First-principles data

gaseous Ru(SiClF2)Cl3 by ωB97M-V//ωB97X-D3(BJ) => multiplicity of the most stable spin state 1
a-In2O3, In atom (with a share of the trapped electrons; neighbours O at 2.08, 2.22 and 2.26 Å; nearest metal In at 2.93 Å; 3.18 Å from the defect) at interstitial H (charge -1; as a hydroxyl; nearest metals In at 2.4 Å, In at 2.6 Å, In at 2.6 Å, In at 2.9 Å and In at 2.9 Å) by r2SCAN meta-GGA (remark: such values missed their lab check, which had only other elements; a learned potential made the glass; it may ionize in a larger cell; metals trap two of the electrons, and in HSE06 such forms are almost never as stable as charge +1; includes a lasting rearrangement of the glass) => ¹¹⁵In quadrupole coupling C_Q (eQV_zz/h) -440 MHz, ηQ 0.77
the reaction Mo(CH2CHCH2)4* → Mo(CH2CHCH2)3(CH2CHCH)* + H* on Mo(110) precovered with 11.4 O per nm², 1.75 nm² cell by RPBE//rev-vdW-DF2 (remark: the layer has a lower arrangement that the search missed; the layer rearranges into a higher form than its reference, and a lower one may exist; a lower path may have been missed; the reactant is unbound in this method, so this means little) => activation energy (Ea) relative to the adsorbed reactant state 1.88 eV
magnesium monoxide, Sc replacing Mg paired with Ti replacing Mg (ScMg–TiMg), charge 0, spin 3/2, about C2v symmetry, nucleus: O with 5 Mg at 2.09 to 2.12 Å and 1 Sc at 2.22 Å, 4.59 Å from the atom with the most spin, mean of 2 alike by HSE06 hybrid DFT => oxygen-17 hyperfine interaction tensor eigenvalue closest to zero 0.43 MHz, ¹⁷O principal hyperfine coupling constant (middle by magnitude) 0.49 MHz, ¹⁷O principal hyperfine coupling constant (largest in magnitude) -0.58 MHz, core-polarization contribution to the ¹⁷O isotropic hyperfine coupling constant 0.22 MHz
cubic yttrium sesquioxide [Ia-3], Ge replacing Y paired with an O monovacancy (GeY–VO), Y site (6 × O, 2.25–2.33 Å), q = +1 by r2SCAN meta-GGA (remark: such values missed their lab check) => O 1s initial-state CLS (binding-energy scale, perfect-crystal reference) of one atom at a distance of 2.5 Å from the defect centre 0.73 eV, O 1s initial-state CLS (binding-energy scale, perfect-crystal reference) of one atom at a distance of 2.6 Å from the defect centre 0.75 eV, mean O 1s BE shift vs. defect-free bulk in the initial-state approximation (2 atoms 2.8 Å from the defect centre, lower-valued of 2 groups at this distance) -0.17 eV, initial-state ΔEB(O 1s) w.r.t. perfect crystal (one atom at r = 2.8 Å from defect center, higher-valued of 2 site types at this r) 0.75 eV, O 1s initial-state CLS (binding-energy scale, perfect-crystal reference) of one atom at a distance of 3.3 Å from the defect centre 0.41 eV, ΔEB(O 1s) relative to the perfect crystal (initial state, mean of 2 atoms 3.4 Å from the defect centre) 0.52 eV
a shorted capacitor of polar (Pca21) ZrO2 (001) between Mo(110) electrodes, 8 cation planes thick, bcc Mo strained to fit the film, abrupt single-domain model, polarization counted from cubic fluorite, with 1/2 O removed and 1/2 F added for each outermost cation at its top interface, polarized away from the top interface by PBEsol on r2SCAN+rVV10 geometries (remark: not checked against measurements) => ΔΦBn (top interface, vs. stoichiometric interface) -0.01 eV
gas-phase dissociative ionization e⁻ + SbH(tBu)2 → Sb(tBu)2⁺ + H + 2 e⁻ by B2GP-PLYP-D3(BJ)//ωB97X-D3(BJ) (remark: not checked against measurements) => 0 K thermochemical threshold energy 9.74 eV
F migration at Cu(100) (toward the bulk), the most weakly bound atom of an adsorbed layer of 10.2 F atoms/nm² (6 per cell), with the others left on the surface, from its most stable site on the surface to that 2.15 to 4.3 Å deep by BEEF-vdW on rescaled rev-vdW-DF2 geometries (remark: not checked against measurements; a lower route may have been missed; the saddle leads to a state with another adatom moved) => energy barrier for the entire pathway, neglecting zero-point vibrational energy 2.26 eV
monoclinic zirconium(IV) oxide, Cl replacing O paired with a F interstitial defect (Cl_O–F_i), charge +1, spin 1/2, on the O site with 3 Zr at a mean 2.09 Å, about C1 symmetry, nucleus: Zr with 7 O at 2.04 to 2.36 Å and 1 Cl at 2.92 Å, 2.18 Å from the atom with the most spin by HSE06 hybrid DFT (remark: this charge is never the stable one; the isotropic part is numerically unsure by about 3 MHz; the isotropic part lacks core polarization) => ⁹¹Zr hyperfine interaction tensor eigenvalue closest to zero 7.05 MHz, A(⁹¹Zr) principal value (middle in magnitude) 7.56 MHz, ⁹¹Zr principal hyperfine coupling constant of largest magnitude 8.76 MHz
Ga vacancy with added 2 H near the interface of pseudomorphic Al0.25Ga0.75N on GaN(0001), 4.2 Å into the Al0.25Ga0.75N from interface 1, the Ga face, (0001), of GaN against Al0.25Ga0.75N by HSE06 hybrid DFT (remark: one site in one model; shallow levels aren't counted; a broken-symmetry spin state) => thermodynamically stable charge state for EF at the GaN valence band maximum 1 e, equilibrium charge state with EF at the conduction band edge of GaN -1 e
a-InGaZnO4 obtained at a quenching rate of 3 K ps⁻¹, Ga atom (bonded to 4 O; 3.19 Å from the defect) at an O vacancy holding one H (charge -1; as H on metal; the missing O was bonded to 1 In, 1 Ga and 1 Zn; nearest metals Ga at 1.6 Å, In at 1.9 Å, Zn at 1.9 Å, Ga at 3.2 Å and In at 3.5 Å) by r2SCAN meta-GGA (remark: such values missed their lab check; a learned potential made the glass; metals trap two of the electrons, and in HSE06 such forms are almost never as stable as charge +1; includes a lasting rearrangement of the glass) => ⁷¹Ga quadrupolar coupling constant C_Q 15.9 MHz, ηQ 0.42
non-crystalline Al2O3 with F, in reconstructed form, one impact of a neutral 35 eV Ar atom, normal incidence, aimed at a point 0.1 Å from the middle of the widest gap between the top atoms, trajectory passing 0.39 Å from Al 1.4 Å below the top and 1.55 Å from O 0.9 Å below the top, slab at 0 K, at peak force on the projectile by r2SCAN molecular dynamics (remark: one trajectory, not a mean; a learned potential made the glass) => instantaneous force on the projectile 62.5 eV/Å, rNN(projectile–Al) 1.44 Å, instantaneous penetration depth of the projectile from the topmost host atom (negative above it) 0.11 Å, instantaneous projectile kinetic energy 10.23 eV
ordered Hf0.5Zr0.5O2 [P21], Y replacing Zr (YZr), atomically ordered alloy by r2SCAN with HSE06 band edges + a polaron self-interaction correction (remark: the carriers may be the host's own; a charge may not be stable; less sure for a partly filled d or f shell; the host's gap may be too narrow; the carriers probably lie mostly on the host's atoms; this method missed its lab check) => E(+1/0) - E_VBM 0.71 eV
amorphous oxide of Ga and Zn in the atomic ratio 1:2, Ga atom (bonded to 4 O at 1.86 to 1.87 Å), defect-free, melt-quenched sample 3 by r2SCAN with semicore states (remark: such values missed their lab check; a learned potential made the glass; the sign means little, as η is near 1) => ⁷¹Ga quadrupolar coupling constant C_Q 11.3 MHz
Ni_W–V_Se complex in free-standing monolayer 2H-WSe2 by dielectric-dependent range-separated hybrid r2SCAN => ground-state charge for electron chemical potential at midgap 0.00 e, upper limit of the stable charge-state range 1 e, stable charge state, min. -1 e
Ti3SiC2 [P63/mmc], Fe migration by the vacancy mechanism, on Si's site, paired with a vacancy of Si by RPBE on r2SCAN geometries (remark: not checked against measurements) => Eb(solute–vacancy), with Eb > 0 for attraction 0.00 eV
the aqueous cleavage of the Si-Si bond of Si(OH)3-SiH(SiH3)2 (a cluster model of silicon) by OH⁻, 3 further explicit waters, etchant at 1 mol/L, associative path by PBE0-D3(BJ)/SMD//B3LYP-D4 (remark: this method missed its lab check) => overall free-energy barrier ΔG‡ (25 °C, largest climb from the reactants or any earlier minimum) 60.5 kJ mol⁻¹, base-10 logarithm of the per-bond Eyring rate in s⁻¹ at 25 °C and an etchant concentration of 1 mol L⁻¹ 2.2
dissociation of adsorbed MoO2Br2 into adsorbed MoOBr2 and O on Br-covered, Si-terminated tetragonal MoSi2(112) (6.5 Br nm⁻²), supercell area of 1.24 nm² by optB88-vdW//rev-vdW-DF2 (remark: the same calculation in rev-vdW-DF2 missed its lab check on clean surfaces' barriers; the surface itself rearranges; it may split as it lands; the layer has a lower arrangement that the search missed; the saddle has no imaginary mode on a rigid slab) => activation energy (Ea) relative to the adsorbed reactant state 1.15 eV
cluster of 5 Bi atoms on a MoTe2 monolayer, lowest total energy among the structures sampled, no cluster-surface reaction by r2SCAN+rVV10 (remark: this method missed its lab check) => −E_form per atom of the adsorbed cluster, relative to isolated adatoms (positive = stable) 1.66 eV, binding energy of one atom to the rest of the adsorbed cluster, relative to an isolated adatom (positive if bound) 1.27 eV, Eb = (E_slab + n E_atom − E_cluster/slab)/n 2.03 eV, fragmentation energy, N → 3 + 2 atoms, both fragments adsorbed 2.29 eV
H-Ge(111) surface with each top Ge atom singly terminated, etch step (*Ge)SiI3 + HF(g) → *GeH + SiI3F(g) (HF breaking the last Si-Ge back bond), cell area 1.25 nm² by transition-state theory on HSE06-D3(BJ)//r2SCAN+rVV10 (remark: r2SCAN+rVV10 missed its lab check on barriers; a lower path may exist) => log10 of the reaction rate per free site in s⁻¹ from the gas phase at 1 Torr and 25 °C -28.1, log10 of the reaction rate per free site in s⁻¹ from the gas phase at 1 Torr and 250 °C -14.8, log10 of the reaction rate per free site in s⁻¹ from the gas phase at 1 Torr and 600 °C -7.6, log₁₀ of the surface reaction rate constant k (s⁻¹) from the adsorbed state at 25 °C -22.5, log₁₀ of the surface reaction rate constant k (s⁻¹) from the adsorbed state at 250 °C -7.9
rhombohedral lanthanum aluminium oxide [R-3c], Co replacing Al (CoAl), spin state with total moment 0 μB for defect charge 0 and 1 μB for defect charge -1, metastable form of the defect at charge -1 by HSE06 hybrid DFT (remark: a lower electronic state was found) => acceptor ionization energy (0/-1) 3.17 eV, E_CBM - E(0/-1) 2.29 eV
Ir(111) covered by a quarter monolayer of fcc-hollow O in a (2×2) structure, band of the bend of CH bonded to two C and Ru (the 5th highest in wavenumber of 6 such; 2 modes per cell) at the reacting site after the step RuCp2 → Ru(C5H5)* + C5H5*, 1.0 nm² surface cell by r2SCAN+rVV10 (remark: not checked against measurements; the product may have lower forms) => integrated IR absorption intensity per cell, polarised along the surface normal 0.4 km/mol
HCHO on the (0001) surface of ruthenium precovered with 5.9 CH3 species per nm², supercell area of 1.02 nm² by r2SCAN+rVV10//rev-vdW-DF2 (remark: the same calculation in rev-vdW-DF2 missed its lab check on clean surfaces) => energy of adsorption (negative = exothermic) -1.29 eV, adsorption energy penalty vs. the clean surface (positive = weaker binding) 0.32 eV
Mn-doped β-Ga2O3 (C2/m, 4.17% of Ga sites substituted, 1.6×10²¹ cm⁻³), ordered array of neutral impurities, 6 nearest-neighbor O, pure host's r2SCAN lattice, local symmetry Cs, spin-orbit coupling neglected by HSE06 on r2SCAN geometries (remark: not checked against measurements; another form is close in energy, and other methods may prefer it) => computed centroid of the second-lowest majority-spin impurity band in the band gap, measured from the valence band maximum 4.03 eV, computed onset of the second-lowest majority-spin impurity band in the band gap above the VBM 4.00 eV, computed upper edge of the second-lowest majority-spin in-gap impurity band relative to the VBM 4.09 eV, band filling of the second-lowest majority-channel impurity band inside the gap 0.0 %, Mn weight of the second-lowest majority-spin in-gap impurity band 67 %, contribution of the neighbors of Mn to the second-lowest majority-spin impurity band in the gap 24 %
MgZn7Se8 [F-43m], Ge on Se's site, an ordered alloy, on the 16e site with 4 Zn neighbours at a mean 2.47 Å by HSE06 hybrid DFT => nearest-neighbour Ge–Se distance, charge state +4 2.56 Å, magnitude of the Ge displacement from its lattice site for defect charge +4 1.99 Å, nearest-neighbour Ge–Zn distance, charge state +2 2.43 Å, magnitude of the Ge displacement from its lattice site for defect charge +2 1.14 Å, nearest-neighbour Ge–Zn distance, charge state +1 2.66 Å, magnitude of the Ge displacement from its lattice site for defect charge +1 0.02 Å
orthorhombic rhodium monosilicide [Pnma], Br bound to the Rh vacancy, 6 Si and 1 Rh around the bromine atom by PBEsol on rescaled r2SCAN geometries (remark: not checked against measurements; the lowest interstitial has a host atom off its site, which may take a high barrier to reach; the small cell strains the interstitial, raising its energy) => interstitial Br–vacancy binding energy without zero-point correction (positive = attractive) 3.73 eV, vacancy trap binding energy for the bromine interstitial (attraction positive, r2SCAN ZPVE included) 3.73 eV
reaction Ru(Me-amd)2(CO)2* → Ru(Me-amd)2(CO)* + CO* on Al-terminated RuAl(100) precovered with 4.3 C2H5 per nm², 1.61 nm² cell, Me-amd: N,N'-dimethylacetamidinate by harmonic transition-state theory on rev-vdW-DF2 (remark: this method missed its lab check on clean surfaces' barriers; may be too fast, as any rise to the separated fragments isn't counted) => lg(k_fwd/s⁻¹) at 200 °C -11.6, lg(k_fwd/s⁻¹) at 300 °C -8.2, lg(k_fwd/s⁻¹) at 400 °C -5.8, base-10 logarithm of the reaction probability per incident gas molecule at 300 °C, if not blocked by the layer -20.7
MoO2Cl2 adsorbed on the clean IrO2(110) surface, coverage 0.83 per nm², reacted: split into MoO2Cl (on Ir and O) and Cl (on Ir), 1 Mo-Cl bond opened by r2SCAN+rVV10 (remark: this method missed its lab check; the thin slab distorts; other products may be lower) => adsorption energy with surface reaction, referenced to the gas-phase molecule (exothermic negative) -3.97 eV
amorphous SiO2 with a surface OH density of 4.1 nm⁻², reaction O-H* + O-Sn(iPr)(NMe2)2* → (O)2Sn(iPr)(NMe2)* + HNMe2 (later ligand exchange; following O-H* + Sn(iPr)(NMe2)3 → O-Sn(iPr)(NMe2)2* + HNMe2; the grafted Sn is bonded to one O of the surface), cell area 1.45 nm² by rev-vdW-DF2//r2SCAN+rVV10 (remark: not checked against measurements; one patch of a glass that a learned potential made) => best-site reaction energy to the separated products 0.38 eV
amorphous oxide with a metal composition of In:Ga:Zn = 1:1:2, Zn atom (bonded to 4 O at 1.92 to 2.06 Å), defect-free, melt-quenched sample 8 by LAK on r2SCAN geometries (remark: such values missed their lab check; a learned potential made the glass) => ⁶⁷Zn C_Q 15.2 MHz
SiHCl2 adsorbed on a CoSi2(111) slab, Si-terminated and precovered with 4.0 Cp per nm², supercell area of 1.49 nm² by rev-vdW-DF2 (remark: the layer has a lower arrangement that the search missed) => smallest bond length between Si of the adsorbate and Co of the surface 2.25 Å, minimum Si(ads)-Si(surf) bond distance 2.71 Å, r_max(Cl–Si), adsorbate-internal bonds 2.13 Å, intra-adsorbate Si–H bond length 1.50 Å
gallium mononitride, Mn replacing Ga paired with a H interstitial defect (Mn_Ga–H_i), charge 0, spin 5/2, about C3v symmetry, nucleus: Mn with 1 H at 1.90 Å and 4 N at 2.00 to 2.46 Å, part of the defect and with the most spin by r2SCAN on HSE06 geometries (remark: not checked against measurements) => manganese-55 quadrupolar coupling constant 125 MHz